Computed values

[DFT-PBEsol] hexagonal TaNiGa in P-6m2: ΘD (elastic) = 384.1 K
[DFT-PBEsol] triclinic Cd2PbSiPAs3 in P1: ΘD (elastic) = 236.5 K
[AM05] Hf2WIn in P4/mmm: ΘD (elastic) = 271.0 K
[DFT-PBEsol] tetragonal Ti2Au in I4/mmm: ΘD (elastic) = 309.4 K